| Formula | System | Functional | Remark | Lower limit of log10 of the uptake rate on H-covered Co over that on HfO2 (250 °C) | Lower limit of log10 of the uptake rate on H-covered Co over that on HfO2 (400 °C) | Lower limit of log10 of the uptake rate on H-covered Co over that on HfO2 (550 °C) | Upper limit of log10 of the uptake rate on H-covered Co over that on HfO2 (250 °C) | Upper limit of log10 of the uptake rate on H-covered Co over that on HfO2 (400 °C) | Upper limit of log10 of the uptake rate on H-covered Co over that on HfO2 (550 °C) |
|---|---|---|---|---|---|---|---|---|---|
| Co(0001) with 1 ML H in fcc hollow sites versus amorphous HfO2 with 6.7 OH per nm² | initial uptake of MoO2Cl2 with no inhibitor, precursor pressure of 10 Pa | transition-state theory on rev-vdW-DF2//r2SCAN+rVV10 (no better than guessing on published processes) | this method missed its lab check on sticking probabilities; first steps on ideal surfaces, not a film's selectivity; one patch of a glass that a learned potential made; the limits are for a further step that takes 1 s or no time; this approach missed its lab check on selectivity | -26.6 | -24.2 | -22.3 | -15.2 | -12.4 | -10.3 |